crystal  symmetry  functional  mean Bader charge (La) [e]  mean Bader charge (Ag) [e]  mean Bader charge (In) [e]
monoclinic La3Ag2In4  C2/m  r2SCAN meta-GGA  1.38  -0.81  -0.63